Within LAK, zirconium hafnium indium carbide (ZrHfInC) [P$\bar{6}$m2] (constrained to the ZrTiInC lattice) is found to have a mean density of states in a window of roughly ±0.2 eV centred on E$_F$ of 0.244 states/eV per atom. simple cubic Ge [Pm-3m] was studied in DFT (PBEsol), where its mean density of states in a window of roughly ±0.2 eV centred on E$_F$ equals 0.465 states/eV per atom, its average v$_F$ equals 14.26 10⁵ m/s, its shear modulus (VRH average) equals 24.02 GPa, its Young's modulus (Voigt–Reuss–Hill average) equals 65.39 GPa, its elastic modulus C$_{11}$ equals 176.4 GPa and its elastic modulus C$_{12}$ equals 29.60 GPa. When Ge (Fd-3m) is measured, the shear modulus is 56.4 GPa (isotropic-solid value) and the Young's modulus is 130 GPa.